At the HSE06 level, Ca on Ga's site next to interstitial F in wurtzite GaN in P63mc (charge -1, spin 1/2, about C1 symmetry, nucleus: Ga with 4 N at 1.93 to 1.97 Å, 1.97 Å from the atom with the most spin) shows a ⁶⁹Ga quadrupole coupling constant of 20.1 MHz, an asymmetry parameter of the electric-field-gradient (EFG) tensor of 0.73, a spin density integrated over the atom's Voronoi cell of -0.007 electrons, a s-orbital spin population in the atom's PAW sphere of -0.005 electrons, a p-projected spin magnetization within the atom's PAW sphere of -0.011 electrons and an integrated d spin density inside the atomic PAW sphere of 0.005 electrons.

At the DD-PBE0 on HSE06 geometries level, the iron–nitrogen complex ($\mathrm{Fe_{Ga}}$–$\mathrm{N_{O}}$) in beta-Ga$_2$O$_3$ in No. 12 (charge +1, spin 5/2, on the Ga site with 6 O at a mean 2.00 Å and the O site with 3 Ga at a mean 1.87 Å, about Cs symmetry, nucleus: Ga with 6 O at 1.93 to 2.07 Å, 3.07 Å from the atom with the most spin, mean of 2 alike) shows a ⁶⁹Ga quadrupole coupling constant of 10.4 MHz and a spin density integrated over the atom's Voronoi cell of 0.003 electrons.